Crystal; System; Theory; Remark; A_iso(⁶⁹Ga) [MHz]; ⁶⁹Ga anisotropic hyperfine parameter b (A∥ = a + 2b) [MHz]
beta-gallium oxide; substitutional selenium on the oxygen site (Se_O), charge +1, spin 1/2, on the O site with 3 Ga at a mean 1.91 Å, about C1 symmetry, nucleus: Ga with 3 O at 1.81 to 1.83 Å and 1 Se at 2.32 Å, 2.32 Å from the atom with the most spin; DD-PBE0 on HSE06 geometries; "this charge is never the stable one; the isotropic part lacks core polarization"; -40.9; -1.39